Task: estimate the r²SCAN + T-matrix and Boltzmann transport result for Sc_Zn in rhombohedral IGZO (space group R3m) (ordered model, charge +1, no free-carrier scattering, 1e20 defects/cm³) (remark: this method missed its lab check on dopants that give free carriers; the defect's scattering is probably a little low; the real, disordered material conducts heat much less well).
Answer: mean phonon-defect scattering rate from the force-constant change alone (0.5 THz) 0.0030 ns⁻¹, mean phonon-defect scattering rate from the force-constant change alone (1 THz) 0.042 ns⁻¹, mean phonon-defect scattering rate from the force-constant change alone (1.5 THz) 0.25 ns⁻¹ and mean phonon-defect scattering rate from the force-constant change alone (2 THz) 0.83 ns⁻¹

Q: What does DFT (r2SCAN) give for hexagonal ZnO (P63mc) in which La substitutes for 1.39% of the Zn (dopant concentration 5.9×10²⁰ cm⁻³) (periodic array of neutral dopants, at the undoped r2SCAN lattice) (remark: not checked against measurements)?
A: The change from spin-orbit coupling in the Fermi level's depth in the band (undoped host with as many electrons in rigid bands) is 0.000 eV.

Q: What does DFT (PBEsol) give for a single Al atom adsorbed on Ir(111) at a biaxial strain of −1.5% (remark: the same calculation in r2SCAN+rVV10 missed its lab check on metal adatoms)?
A: The adsorption energy from the free atom (negative if bound) is -4.566 eV.

Task: estimate the hybrid DFT (HSE06) result for Al on Si's site next to B on C's site in 3C-SiC (space group F-43m) (3C polytype, charge -1, spin 1/2, about C3v symmetry, nucleus: C with 4 Si at 1.87 to 1.91 Å, 2.98 Å from the atom with the most spin, mean of 3 alike).
Answer: principal ¹³C hyperfine value (smallest in size) 13.5 MHz, principal ¹³C hyperfine value (middle in size) 13.7 MHz, principal ¹³C hyperfine value (largest in size) 27.7 MHz and core-polarization part of the isotropic ¹³C hyperfine coupling -4.84 MHz